Ge3Cl8 (#219), 4 GPa; GW (G0W0@PBE); computed band gap 5.98 eV
Mo2CrRuN4 (#156), P3m1-type order, 4% pairs of dissimilar atoms; r2SCAN; volume 9.6 Å³/atom
Ti2CuAl (#47); r2SCAN; longest distance from Ti to its first shell of neighbours 2.870 Å
Nb3InN (#63); HSEsol; density of states within about 0.2 eV of the Fermi level 0.498 states/eV per atom
K2HgGeSe4 (#121); PBEsol; volume 27.1 Å³/atom
NbW2Mo3Co7 (#160); r2SCAN; energy of formation 0.06 eV/atom
CaPb2O5 (#2); SCAN (remark: doubtful: it includes the strain energy of another functional's geometry); energy of formation -1.59 eV/atom
Sr3Zn6Al3SiGe2 (#5); PBEsol; energy of formation -0.36 eV/atom
YScCu2O2Se2 (#99); LDA (remark: doubtful: it includes the strain energy of another functional's geometry); energy of formation -2.06 eV/atom
MgCdZn4Se6 (#156); r2SCAN; mean electron mass 0.13 m_e
Mo2TaSe2Te4 (#156); r2SCAN; computed band gap 0.00 eV
Ba6NiZn (#163); PBEsol; density of states within about 0.4 eV of the Fermi level 1.152 states/eV per atom; shear modulus (Hill average) 6.70 GPa; Young's modulus (Hill average) 16.92 GPa; elastic constant C11 21.44 GPa; elastic constant C12 7.38 GPa; elastic constant C13 6.49 GPa
HgCd4SSe4 (#160); r2SCAN; volume 28.3 Å³/atom
Hf5Sb4 (#87); r2SCAN; energy of formation -0.49 eV/atom
Fe4CoNi15 (#123), -3% axial strain in the [110] direction; HSE06; computed band gap 0.00 eV
Rh3Pt4 (#71); PET-MAD-S 1.6 (machine-learned potential); volume 14.7 Å³/atom
Mo4Co3Ir (#25), 6 GPa; r2SCAN; volume 13.0 Å³/atom
Sr3Ni2O5 (#65); PBEsol; density of states within about 0.2 eV of the Fermi level 0.584 states/eV per atom; spin polarisation near the Fermi level -54.49 %; largest spin moment on one atom 0.294 μB
Ca2AgCuS2F2 (#115); optB88-vdW; mean electron mass 0.36 m_e
Co2InAg3Al4 (#38); r²SCAN+rVV10; density of states within about 0.2 eV of the Fermi level 0.267 states/eV per atom; spin polarisation near the Fermi level 2.54 %; largest spin moment on one atom 0.776 μB
Li2LaRuO6 (#225); r2SCAN; density of states within about 0.2 eV of the Fermi level 0.403 states/eV per atom
TiOF (#92); LDA; density of states within about 0.4 eV of the Fermi level 0.795 states/eV per atom; spin polarisation near the Fermi level 30.47 %; largest spin moment on one atom 0.586 μB
Ti4CoAu (#123); MACE-MPA-0 (machine-learned potential); volume 15.7 Å³/atom
Li2InGaSe4 (I-42m); DD-RSH-CAM; computed band gap 2.00 eV